First-principles data

Ag2HfCl6, 2D slab by HISS -> ionisation energy 8.49 eV
Pd8SbTe2, (100) slab, ~7 Å thick, indexed on the ordered crystal's axes by PBEsol -> lattice parameter along the a axis 4.102 Å, lattice constant b 6.255 Å, mean nearest-neighbour distance 2.682 Å, thickness t measured between outermost atomic centres 5.742 Å
Zr8Ga2BC (P422, tetragonal) by r2SCAN -> reflectance R at λ = 589 nm 52.35 %, n at 589 nm 2.557, absorption index k at 589 nm 2.969, n at 193 nm 1.994, absorption index k at 193 nm 2.420
CsICl6 (R-3m) by DD-RSH-CAM -> theoretical largest gap near EF 3.877 eV, theoretical occupied-unoccupied gap 3.877 eV